| compound | symmetry | system | method | remark | me* [mₑ] | measured |
|---|---|---|---|---|---|---|
| h-BN | - | strained +0.75% in shear between [11-20] and [1-100] | optB88-vdW | - | 0.55 | - |
| tetragonal Ba2AlTaO6 | P4/mmm, #123 | strained +3.6% in shear between [100] and [001] | DFT (PBE) | doubtful | 0.43 | - |
| orthorhombic Ca3Mn2O7 | Cmcm, #63 | - | DFT (LDA) | doubtful: the gap is so narrow that the bands may be inverted | 1.37 | - |
| tetragonal Mg2Pb3Se5 | I4/mmm, #139 | +1.6% [100] uniaxial strain, lateral dimensions fixed | DFT (PBE) | - | 0.22 | - |
| hexagonal SiO2 | P6222, #180 | - | DFT (PBEsol) | - | 0.52 | SiO2 (amorphous): electron mass = 0.5 m_e (film, tunnelling effective mass, thermally grown thin oxide, Fowler-Nordheim tunnelling) |
| rhombohedral InAlO3 | R3c, #161 | under biaxial strain of +1.5% in the (0001) plane | PBE+D3 | - | 0.26 | - |
| 8H-SiC | P63mc | +3% biaxial strain in the (10-10) plane | DFT (LDA) | - | 0.39 | unstrained SiC (alpha, wurtzite, P63mc): electron mass = 0.6 m_e (300 K) |
| tetragonal SrMnF4 | I4/mcm, #140 | - | DFT (PBE) | - | 1.13 | - |